Q: What does optB86b-vdW on r2SCAN geometries give for Pd on Mo's site in Mo2C (space group Pbcn) (rich limits set by the pure elements or spontaneous vacancies, ignoring other compounds) (remark: not checked against measurements)?
A: The solution energy of Pd under Mo-rich conditions, relative to bulk Pd is 1.53 eV and the solution energy of Pd under C-rich conditions, relative to bulk Pd is 1.25 eV.

Task: estimate the PBEsol on rescaled r2SCAN geometries result for C bound to the Ni vacancy in NiSi2 (space group #225) (C next to 4 Si, including the vacancy's formation, C taken from diamond, removed Ni referred to the pure element) (remark: not checked against measurements).
Answer: solution energy without ZPE correction 4.29 eV

Task: estimate the PBEsol on r2SCAN geometries result for Ge on C's site in V2AlC (space group P63/mmc) (remark: not checked against measurements).
Answer: defect formation energy of dissolved Ge, carbon chemical potential from diamond, Ge from its bulk 4.84 eV

Q: What does PBEsol on rescaled r2SCAN geometries give for S bound to the Al vacancy in RhAl (space group #221) (S next to 8 Rh and 5 Al, including the vacancy's formation, S taken from H2S with release of H2, removed Al referred to the pure element) (remark: not checked against measurements)?
A: The solution energy without ZPE correction is 3.84 eV and the solution energy including r2SCAN zero-point energy is 3.74 eV.

Task: estimate the RPBE on r2SCAN geometries result for Y on Ru's site in Ru2Al3 (space group I4/mmm) (remark: not checked against measurements).
Answer: Y impurity formation energy, referenced to bulk Y and bulk Ru 2.56 eV

Task: estimate the PBE0-D3(BJ) on r2SCAN+rVV10 geometries result for one Ar atom in amorphous Ta3N5 (at one cell's lowest site, centred 0.3 Å from the nearest atom of the undisturbed glass, closest contact Ar to Ta 2.81 Å) (remark: not checked against measurements; a learned potential made the glass; bonds of the glass change).
Answer: solution energy (relative to the free gas, negative if bound) 1.83 eV

Q: What does RPBE on r2SCAN geometries give for the Pd_{W} defect in W2N (space group #141) (remark: not checked against measurements; the host's order may not be its lowest)?
A: The Pd impurity formation energy, referenced to bulk Pd and bulk W is 0.23 eV.

Task: estimate the PBEsol on r2SCAN geometries result for the Ge_{Al} defect in PtAl2 (space group #225) (rich limits set by the pure elements or spontaneous vacancies, ignoring other compounds) (remark: not checked against measurements).
Answer: solution energy of Ge under Pt-rich conditions, relative to bulk Ge -0.71 eV and solution energy of Ge under Al-rich conditions, relative to bulk Ge 0.59 eV

Q: What does r²SCAN give for the Cr_{Si} defect in RhSi (space group #62) (rich limits set by the pure elements or spontaneous vacancies, ignoring other compounds) (remark: not checked against measurements)?
A: The solution energy of Cr under Rh-rich conditions, relative to bulk Cr is 1.08 eV and the solution energy of Cr under Si-rich conditions, relative to bulk Cr is 2.77 eV.

Task: estimate the r2SCAN+rVV10 on r2SCAN geometries result for an extra Zn atom in amorphous Si2N2O (charge +2, Fermi level at mid-gap, mean over cells' lowest sites) (remark: not checked against measurements; a learned potential made the glass; the guest binds to a flaw of the glass in some cells).
Answer: dissolution energy relative to bulk Zn 2.21 eV and incorporation energy relative to an isolated Zn atom 0.52 eV

Q: What does r²SCAN give for interstitial He in OsAl (space group Pm-3m) (most stable site, He next to 2 Os and 4 Al, He taken from He gas) (remark: not checked against measurements)?
A: The solution energy without ZPE correction is 4.98 eV and the E_sol (with ZPE) is 5.07 eV.

Q: What does PBEsol on r2SCAN geometries give for interstitial In in Ni3Si (space group Pm-3m) (remark: not checked against measurements; a lower, disordered structure isn't counted; it pushes an atom of Ni off its site)?
A: The dissolution energy of In, referenced to bulk In is 5.09 eV.

Q: What does RPBE on r2SCAN geometries give for the Os_{i} defect in NiSi (space group #62) (remark: not checked against measurements; it pushes an atom of Ni off its site)?
A: The dissolution energy of Os, referenced to bulk Os is 1.00 eV.

Task: estimate the r²SCAN result for substitutional vanadium on the zirconium site in ZrN (space group #225) (rich limits set by the pure elements or spontaneous vacancies, ignoring other compounds) (remark: not checked against measurements).
Answer: solution energy of V under Zr-rich conditions, relative to bulk V 1.15 eV and solution energy of V under N-rich conditions, relative to bulk V -1.07 eV

Task: estimate the RPBE on r2SCAN geometries result for interstitial Mn in HfC (space group Fm-3m) (remark: not checked against measurements).
Answer: dissolution energy of Mn, referenced to bulk Mn 6.26 eV

Task: estimate the r2SCAN+rVV10 on rescaled r2SCAN geometries result for Br trapped at a vacancy of Ti in TiAl (space group P4/mmm) (Br next to 4 Ti and 8 Al, including the vacancy's formation, Br taken from HBr with release of H2, removed Ti referred to the pure element) (remark: not checked against measurements; run without spin, though r2SCAN would give the crystal moments).
Answer: solution energy without ZPE correction 2.65 eV and solution energy including r2SCAN zero-point energy 2.64 eV

Task: estimate the HSE06 on r2SCAN geometries result for an Sb atom inserted into amorphous AlN (charge -1, Fermi level at mid-gap, mean over cells' lowest sites) (remark: not checked against measurements; a learned potential made the glass).
Answer: incorporation energy relative to an isolated Sb atom 1.49 eV

Q: What does r²SCAN give for the Y_{Ti} defect in TiB2 (space group #191) (rich limits set by the pure elements or spontaneous vacancies, ignoring other compounds) (remark: not checked against measurements; may not be converged with the cell's size)?
A: The solution energy of Y under Ti-rich conditions, relative to bulk Y is 2.90 eV and the solution energy of Y under B-rich conditions, relative to bulk Y is -0.47 eV.

Q: What does r2SCAN+rVV10 on rescaled r2SCAN geometries give for Br bound to the Ta vacancy in Ta2N (space group #162) (Br next to 7 Ta and 4 N, including the vacancy's formation, Br taken from HBr with release of H2, removed Ta referred to the pure element) (remark: not checked against measurements)?
A: The solution energy without ZPE correction is 4.66 eV and the solution energy including r2SCAN zero-point energy is 4.67 eV.

Task: estimate the optB86b-vdW on r2SCAN geometries result for the Pd_{Al} defect in AuAl2 (space group #225) (rich limits set by the pure elements or spontaneous vacancies, ignoring other compounds) (remark: not checked against measurements).
Answer: solution energy of Pd under Au-rich conditions, relative to bulk Pd -0.23 eV and solution energy of Pd under Al-rich conditions, relative to bulk Pd 0.44 eV

Q: What does rev-vdW-DF2 on r2SCAN+rVV10 geometries give for one He atom in a-CaMgSi2O6 (at one cell's lowest site, centred 2.6 Å from the nearest atom of the undisturbed glass, closest contact He to O 2.65 Å) (remark: not checked against measurements; a learned potential made the glass)?
A: The solution energy (relative to the free gas, negative if bound) is 0.04 eV.

Q: What does PBEsol on rescaled r2SCAN geometries give for F trapped at a vacancy of V in VC (space group Fm-3m) (F next to 5 V and 10 C, host C displaced off the lattice sites, including the vacancy's formation, F taken from HF with release of H2, removed V referred to the pure element) (remark: not checked against measurements; run without spin, though r2SCAN would give the crystal moments)?
A: The solution energy without ZPE correction is 3.89 eV and the solution energy including r2SCAN zero-point energy is 3.83 eV.

Q: What does r2SCAN+rVV10 on r2SCAN geometries give for an extra Co atom in amorphous SiO2 of low density (charge +2, Fermi level at mid-gap, mean over cells' lowest sites) (remark: not checked against measurements; the glass is a bond-switching model)?
A: The dissolution energy relative to bulk Co is 4.17 eV and the incorporation energy relative to an isolated Co atom is -0.72 eV.

Task: estimate the r²SCAN result for the Re_{Si} defect in TiSi2 (space group #63) (the lowest of the inequivalent sites) (remark: not checked against measurements).
Answer: Re impurity formation energy, referenced to bulk Re and bulk Si 1.27 eV

Q: What does RPBE on r2SCAN geometries give for the Sb_{Si} defect in RuSi (space group #221) (rich limits set by the pure elements or spontaneous vacancies, ignoring other compounds) (remark: not checked against measurements)?
A: The solution energy of Sb under Ru-rich conditions, relative to bulk Sb is 2.35 eV and the solution energy of Sb under Si-rich conditions, relative to bulk Sb is 2.82 eV.

Task: estimate the RPBE on rescaled r2SCAN geometries result for interstitial O in TiC (space group Fm-3m) (most stable site, O takes a site of C and pushes that atom out, O next to 6 Ti and 1 C, host C displaced off the lattice sites, O taken from H2O with release of H2) (remark: not checked against measurements).
Answer: solution energy without ZPE correction 1.61 eV and solution energy including r2SCAN zero-point energy 1.39 eV

Task: estimate the rev-vdW-DF2 on r2SCAN+rVV10 geometries result for one CH4 molecule in a-GeSe2 (at one cell's lowest site, centred 3.45 Å from the nearest atom of the undisturbed glass, closest contact H to Se 2.98 Å) (remark: not checked against measurements; a learned potential made the glass).
Answer: solution energy (relative to the free gas, negative if bound) -0.30 eV

Q: What does RPBE on r2SCAN geometries give for the K_{Sc} defect in Al3Sc (space group #221) (remark: not checked against measurements)?
A: The K impurity formation energy, referenced to bulk K and bulk Sc is 4.04 eV.

Q: What does rev-vdW-DF2 on r2SCAN+rVV10 geometries give for one N2 molecule in a-Zr2Al2O7 (at one cell's lowest site, centred 1.53 Å from the nearest atom of the undisturbed glass, closest contact N to O 2.24 Å) (remark: not checked against measurements; a learned potential made the glass; bonds of the glass change; for the intact gas, which may also react with the glass)?
A: The solution energy (relative to the free gas, negative if bound) is 2.13 eV.

Q: What does r2SCAN+rVV10 give for one H2O molecule in amorphous La2Si2O7 (at one cell's lowest site, centred 1.25 Å from the nearest atom of the undisturbed glass, closest contact H to O 1.49 Å) (remark: not checked against measurements; a learned potential made the glass; bonds of the glass change; for the intact gas, which may also react with the glass; counted from a lower form of the glass)?
A: The solution energy (relative to the free gas, negative if bound) is -1.52 eV and the ZPE correction to the solution energy is 0.10 eV.

Q: What does PBEsol on r2SCAN geometries give for the Bi_{Mo} defect in MoC (space group #187) (rich limits set by the pure elements or spontaneous vacancies, ignoring other compounds) (remark: not checked against measurements)?
A: The solution energy of Bi under Mo-rich conditions, relative to bulk Bi is 7.55 eV and the solution energy of Bi under C-rich conditions, relative to bulk Bi is 7.10 eV.

Task: estimate the RPBE on r2SCAN geometries result for the Sc_{Nb} defect in Nb2N (space group #162) (remark: not checked against measurements).
Answer: Sc impurity formation energy, referenced to bulk Sc and bulk Nb -0.59 eV